Simulation summary

With rev-vdW-DF2, we obtain for the band of the antisymmetric Ge-H stretch of GeH3 bonded to Si (one mode per cell) at the reacting site after the step GeH4(g) → GeH3* + H* (at two bonded surface atoms (bare Si and bare Si)) on otherwise hydrogen-covered silicon (110) face (1.3 nm² supercell) (remark: the product may have lower forms) a band position (harmonic approximation) of 2051 cm^-1.